Calculated properties

formula & space group & case & theory & remark & result \\
\hline
splitting of CHNH* into CH* and NH* on the scandium/silicon-terminated (010) face of ScSi (c the shortest axis, b the longest) & - & - & harmonic transition-state theory on RPBE//rev-vdW-DF2 & - & log10 of the forward rate constant in s⁻¹ (200 °C) 1.4; log10 of the forward rate constant in s⁻¹ (300 °C) 3.5; log10 of the forward rate constant in s⁻¹ (400 °C) 5.0; log10 of the backward rate constant in s⁻¹ (300 °C, per site at unit coverages) 1.6 \\
Al(C2H5)2 adsorbed on Al-terminated Ni2Al3(10-11) & - & - & RPBE//rev-vdW-DF2 & the same calculation in rev-vdW-DF2 missed its lab check & formation energy (against Al(s), CH4(g) and H2(g)) 2.89 eV \\
surface reaction SiCl(CH$_{3}$)$_{3}$_ads → SiCl(CH$_{3}$)$_{2}$_ads + CH$_{3}$_ads over W(110) & - & - & RPBE//rev-vdW-DF2 & not checked against measurements & reaction energy (each species adsorbed separately) -0.73 eV \\
bare GaN(10-10) & - & ordered monolayer of the phosphonic acid C12H11O3P (R-PO(OH)2 → RPO3H* + H*, R = biphenyl-4-yl, H* on a surface anion), 2.43 molecules per nm², 2 per cell & rev-vdW-DF2 & this kind of calculation missed its lab check; such changes were mostly too negative; protons moved, so the layer isn't quite the equation's product & change in work function on coating (the step in the vacuum level, with no band bending) 1.10 eV \\
gas-phase ligand-exchange reaction SiBr$_{4}$ + In(CH$_{3}$)$_{3}$ → SiBr$_{3}$CH$_{3}$ + In(CH$_{3}$)$_{2}$Br & - & - & CCSD(T)//ωB97X-D3(BJ) & not checked against measurements & reaction enthalpy at 298 K -115.6 kJ/mol \\
the reaction 1/2 [Cu(iPr-amd)]2(g) + [Al(CH3)2Cl]2(g) → Cu(s) + Al(iPr-amd)Cl2(g) + Al(CH3)3(g) + CH3(g) & - & iPr-amd: N,N'-diisopropylacetamidinate & RPBE//rev-vdW-DF2 & this method missed its lab check, putting depositions too far uphill & electronic reaction energy 0.77 eV; reaction free energy with each gas at 1 bar (200 °C) -0.58 eV; reaction free energy with each gas at 1 bar (300 °C) -0.83 eV; reaction free energy with each gas at 1 bar (400 °C) -1.08 eV \\
an extra Sr atom in amorphous Si2N2O & - & charge 0, mean over cells' lowest sites & PBEsol on r2SCAN geometries & not checked against measurements; a learned potential made the glass; the guest binds to a flaw of the glass in some cells; the glass settled further in some cells & solution energy (against bulk Sr) -1.98 eV; solution energy (against a free Sr atom) -3.79 eV \\
sphalerite ZnSe & - & Zn-site Ge, net spin 1 μB at charge +1 and 0 μB at charge 0 & HISS & from an extrapolated curve; such barriers missed their lab check, and real ones can be far lower & classical capture barrier from the configuration-coordinate curves (electron capture at charge +1) 0.33 eV \\
Si/Pd(100) (single adatom) & - & - & r2SCAN+rVV10 & not checked against measurements; the slab's magnetism may be an artefact & adsorption energy from the free atom (negative if bound) -7.212 eV \\
reaction MoO2(acac)2(g) + 3/4 Al(CH3)3(g) → Mo(s) + 3/4 Al(acac)(CH3)2(g) + 1/2 CH2CCHCCH(g) + 9/2 HCHO(g) & - & acac: acetylacetonate & ωB97M-V with measured sublimation enthalpies & this method missed its lab check & reaction enthalpy at 298 K 4.87 eV \\
bare Pt(111) & - & N atom (in C2H6N; bonded to 2 C, and to 2 Pt of the surface) of the adsorbed product of the step Ti(NMe2)4 → Ti(NMe2)3* + NMe2*, coverage 0.94 per nm² & r2SCAN on r2SCAN+rVV10 geometries & the program warned about the relaxation's electronic state; the product may have lower forms & Bader charge of N (ground state) -0.97 e; Bader charge of N (with the core hole, counting its charge) -1.07 e; adsorbate's gain of Bader electrons with the core hole (which overstates the charge transfer) 0.82 \\
non-crystalline Ga-Zn oxide of metal composition Ga:Zn = 1:1 & - & O atom (bonded to 2 Ga and 2 Zn; to 1 Ga and 2 Zn without the defect; 3.81 Å from the defect) at interstitial H (charge -1; as a hydroxyl; nearest metals Zn at 2.2 Å, Zn at 2.4 Å, Ga at 2.5 Å, Ga at 3.0 Å and Ga at 3.0 Å) & r2SCAN & not checked against measurements; a learned potential made the glass; metals trap two of the electrons; includes a lasting rearrangement of the glass; without the cell's charged background, about 0.2 eV higher per unit of positive charge; with the core hole its sign may differ & initial-state O 1s binding-energy shift (relative to its element's mean in the defect-free film) 0.45 eV; initial-state O 1s binding-energy shift (relative to the same atom without the defect) 0.78 eV \\
amorphous Ga-Zn oxide (Ga:Zn = 1:5) & - & Zn atom (bonded to 4 O; 2.39 Å from the defect) at interstitial H (charge -1; as a hydroxyl; nearest metals Zn at 2.2 Å, Zn at 2.4 Å, Zn at 2.4 Å, Zn at 2.4 Å and Zn at 2.8 Å) & r2SCAN & not checked against measurements; a learned potential made the glass; it may ionize in a larger cell; metals trap two of the electrons, and in HSE06 such forms are almost never as stable as charge +1; includes a lasting rearrangement of the glass; without the cell's charged background, about 0.2 eV higher per unit of positive charge; with the core hole its sign may differ & initial-state Zn 1s binding-energy shift (relative to its element's mean in the defect-free film) -0.03 eV; initial-state Zn 1s binding-energy shift (relative to the same atom without the defect) -0.18 eV \\
amorphous Ga-Zn oxide (Ga:Zn = 2:1) & - & Ga atom (bonded to 5 O; 3.67 Å from the defect) at an O vacancy holding one H (charge -1; as H on metal; the missing O was bonded to 3 Ga; nearest metals Ga at 1.5 Å, Ga at 1.7 Å, Ga at 2.1 Å, Zn at 3.6 Å and Ga at 3.6 Å) & r2SCAN & such values missed their lab check; a learned potential made the glass; metals trap two of the electrons & quadrupole coupling C_Q of ⁷¹Ga -19.6 MHz; field-gradient asymmetry η 0.33 \\
PtAl$_{2}$ & Fm$\bar{3}$m, No. 225 & fluorite-type structure, in biaxial tension in (111), equal strains in the plane, free along its normal & r2SCAN & past the first instability in r2SCAN & distance between the Al-Al neighbours that the load stretches most (at 8% biaxial strain) 3.209 Å; distance between the Al-Al neighbours that the load stretches most (at 10% biaxial strain) 3.266 Å; distance between the Al-Al neighbours that the load stretches most (at 12% biaxial strain) 3.320 Å; distance between the Al-Al neighbours that the load stretches most (at 14% biaxial strain) 3.370 Å; distance between the Al-Al neighbours that the load stretches most (at 16% biaxial strain) 3.415 Å; distance between the Al-Al neighbours that the load stretches most (at 18% biaxial strain) 3.458 Å \\
amorphous InGaZnO4 with 6.9 OH per nm² & - & band of the O-H stretch of weakly hydrogen-bonded OH bonded to Ga (one mode per cell) at the reacting site before the step O-H* + TiCl4 → O-TiCl3* + HCl, 1.2 nm² cell & PBEsol & one small patch, and a learned potential made the glass & mean length of the stretching bonds 0.985 Å \\
non-crystalline In-Zn oxide of metal composition In:Zn = 5:1 & - & In atom (bonded to 5 O at 2.06 to 2.18 Å), defect-free, quenched sample 5 & HSE06 on r2SCAN geometries & such values missed their lab check, which had only other elements; a learned potential made the glass & quadrupole coupling C_Q of ¹¹⁵In 331 MHz \\
intact Si–Si bond near the interface between SiO$_{2}$ and relaxed Si$_{0.5}$Ge$_{0.5}$(001) & - & 0.7 Å into the Si0.5Ge0.5 from interface 2 & r2SCAN & one site in one model; shallow levels aren't counted & stable charge across the gap of Si0.5Ge0.5 0.00 e \\
reaction H$_{2}$O$_{2}$ + Hf(OH)$_{3}$(NHHf(OH)$_{3}$) → Hf(OH)$_{3}$(OOH) + Hf(OH)$_{3}$(NH$_{2}$) in aqueous solution & - & undissociated molecules at 1 mol/L in pure water, no explicit solvent & r2SCAN-D4/SMD//B3LYP-D4 & checked against only a few measurements & Gibbs energy of reaction at 25 °C -69.7 kJ/mol \\
alpha-Ge & - & substitutional Li & r2SCAN & - & Bader charge of the Li atom (defect charge -2) 0.82 e; Bader charge of the Li atom (defect charge -3) 0.81 e \\
a free-standing (001) film of 6 cation layers cut from polar orthorhombic (Pca21) HfO2 & - & polar axis c, 1×2 cell, with 2 × (OH⁻ added on the positive face and H⁺ added on the negative face), doped with 2 Sm for Hf and 1 O vacancy per 52 Å² cell, dopants in the outermost cation layer at the polarization's negative face & LDA on r2SCAN+rVV10 geometries & the same calculation in r2SCAN+rVV10 missed its lab check; the doped film is only metastable with the dopants in the middle; includes a rearrangement of a face with the dopants in the middle & segregation energy from the film's middle (negative if favorable) -0.479 eV per Sm \\
elementary step Si₂Cl₆* → SiCl₂SiCl₃* + Cl* at the Co/Si-terminated (110) surface of CoSi₂ & - & - & harmonic transition-state theory on RPBE//rev-vdW-DF2 & DFT didn't follow the whole path; the reactant is unbound in this method, so this means little & log10 of the forward rate constant in s⁻¹ (200 °C) 5.2; log10 of the forward rate constant in s⁻¹ (300 °C) 6.4; log10 of the forward rate constant in s⁻¹ (400 °C) 7.2 \\
SiO2 on Si(001) under 1.5% biaxial compression & - & Si atom (bonded to 4 Si at 2.34 to 2.58 Å; 2.1 Å from the defect's centre; 6.3 Å into the Si from the interface) at a Si vacancy (charge -1; spin moment 1 μB; 7.7 Å into the Si from the interface) in a stack & PBEsol ΔSCF on HSE06 geometries & atoms' shifts narrowly missed their lab check; one small model of the interface; the frozen core made Si's shifts 12% too large in test molecules; not converged with the cell's size & initial-state part of the Si 2p shift (relative to the same atom without the defect) -0.45 eV \\
zincblende Al$_{0.67}$Sc$_{0.33}$N with 4.17% of the anion sites occupied by P & - & stress-free, one quasi-random Al32Sc16P2N46 cell & r2SCAN+rVV10 & - & effective coordination number of P 4.0; mean bond length of P 2.274 Å \\
corundum (Al$_{2}$O$_{3}$) & - & O–Y complex ($\mathrm{O_{i}}$–$\mathrm{Y_{Al}}$), charge 0 & r2SCAN & - & Bader charge of Al (one atom 2.4 Å from the defect's centre) 2.51 e; Bader charge of O (one atom 2.6 Å from the defect's centre) -1.67 e; Bader charge of Al (one atom 2.8 Å from the defect's centre) 2.51 e; Bader charge of O (one atom 2.9 Å from the defect's centre) -1.63 e; Bader charge of O (mean over 2 atoms 3.2 Å from the defect's centre) -1.62 e; Bader charge of O (one atom 3.3 Å from the defect's centre) -1.67 e \\
N_O near the Al$_{2}$O$_{3}$/Al$_{0.25}$Ga$_{0.75}$N(0001) interface & - & 4.7 Å into the amorphous Al2O3 from interface 1, the Ga face, (0001), of Al0.25Ga0.75N against Al2O3, at a site bonded to 3 Al, Fermi level at the VBM of Al0.25Ga0.75N, against N2 molecules and O2 molecules & r2SCAN & one site in one model; not checked against measurements & formation energy (charge 0) 5.18 eV; formation energy (charge -1) 6.01 eV \\
gas-phase ligand-exchange reaction RhCl(CO)$_{2}$ + Ga(CH$_{3}$)$_{3}$ → Rh(CH$_{3}$)(CO)$_{2}$ + Ga(CH$_{3}$)$_{2}$Cl & - & - & PBE0-D3(BJ)//ωB97X-D3(BJ) & not checked against measurements & reaction enthalpy at 298 K -11.5 kJ/mol \\
Ge-doped α-Ga$_{2}$O$_{3}$ (R-3c) with 3.12% of the Ga sites substituted (1.3×10²¹ cm⁻³) & - & periodic array of neutral dopants, at the undoped r2SCAN lattice, no spin-orbit coupling & r2SCAN & the same calculation in HSE06 missed its lab check & optical effective mass along c (undoped host with as many electrons in rigid bands) 0.454 m_e; optical effective mass perpendicular to c (undoped host with as many electrons in rigid bands) 0.431 m_e \\
a-In–Ga–Zn–O with cation ratio In:Ga:Zn = 1:1:2 & - & O atom (bonded to 2 In and 1 Ga; 3.96 Å from the defect) at interstitial H (charge -1; as a hydroxyl; nearest metals Ga at 2.3 Å, Zn at 2.5 Å, Ga at 2.5 Å, Ga at 2.8 Å and Zn at 3.0 Å) & r2SCAN & not checked against measurements; a learned potential made the glass; metals trap two of the electrons, and in HSE06 such forms are almost never as stable as charge +1; includes a lasting rearrangement of the glass; without the cell's charged background, about 0.2 eV higher per unit of positive charge; with the core hole its sign may differ & initial-state O 1s binding-energy shift (relative to its element's mean in the defect-free film) -0.33 eV; initial-state O 1s binding-energy shift (relative to the same atom without the defect) -0.30 eV \\
dissociation of adsorbed Ru(CO)$_{5}$ to adsorbed Ru(CO)$_{4}$ and CO on the Ru(0001) surface with NH preadsorbed at a coverage of 7.5 nm⁻² & - & 1.59 nm² cell & optB88-vdW//rev-vdW-DF2 & the same calculation in rev-vdW-DF2 missed its lab check on clean surfaces' barriers; a ligand is bound by another atom than usual; an adsorbed state may be short-lived; it may split as it lands; the layer has a lower arrangement that the search missed & activation barrier from the adsorbed reactant 0.04 eV \\
gaseous AsCl2(NiPr2) & - & name: dichloro(diisopropylamino)arsine & binary-encounter-Bethe (BEB) theory on Hartree-Fock orbitals with an ωB97M-V threshold & not checked against measurements & electron-impact ionization rate coefficient (Maxwellian electrons, kT = 2 eV) 5.5e-16 m³/s; electron-impact ionization rate coefficient (Maxwellian electrons, kT = 3 eV) 4.6e-15 m³/s; electron-impact ionization rate coefficient (Maxwellian electrons, kT = 5 eV) 3.2e-14 m³/s; electron-impact ionization rate coefficient (Maxwellian electrons, kT = 10 eV) 1.8e-13 m³/s \\
V_N–2H complex near the Al$_{2}$O$_{3}$/GaN(0001) interface & - & 0.9 Å into the GaN from interface 2, the N face, (000-1), of GaN against Al2O3 & HSE06 & one site in one model; one charge is only metastable; this method missed its lab check & transition level above valence band of GaN (+1/0) 3.52 eV; transition level above valence band of GaN (+1/-1) 3.29 eV \\